Calculated properties

r2SCAN with HSE06 band edges gives W substituting for Ga in alpha-Ga2O3 (space group R-3c, #167) (remark: a further charge may be stable) a q_max (stable charge states) of 3 e and a minimum stable charge state of 0.00 e. DFT-HSE06 predicts that Ge substituting for P in zinc blende InP (space group F-43m, #216) (remark: not checked against measurements) has a q_max (stable charge states) of 0.00 e and a minimum stable charge state of -1 e. DFT-HSE06 gives interstitial Cu in zinc-blende GaP (space group F-43m) (remark: a lower state may be missing; this method missed its lab check) a q_max (stable charge states) of 1 e and a minimum stable charge state of 0.00 e. DD-RSH-CAM gives K on Si's site in diamond cubic Si (space group Fd-3m) (remark: a charge may not be stable; a further charge may be stable) a q_max (stable charge states) of 1 e. r2SCAN with HSE06 band edges predicts that Ni at an interstitial site in t-HfO2 (remark: a further charge may be stable; a lower state may be missing) has a q_max (stable charge states) of 4 e and a minimum stable charge state of -2 e. DD-RSH-CAM predicts that Sc substituting for Ta in B-Ta2O5 (remark: a further charge may be stable) has a q_max (stable charge states) of 0.00 e and a minimum stable charge state of -2 e. r2SCAN with HSE06 band edges gives Cr at an interstitial site in B4 ZnO (remark: a lower state may be missing; a further charge may be stable) a q_max (stable charge states) of 3 e and a minimum stable charge state of 2 e. DD-RSH-CAM gives Mo on C's site in 3C-SiC (space group F-43m) a q_max (stable charge states) of 2 e and a minimum stable charge state of 0.00 e.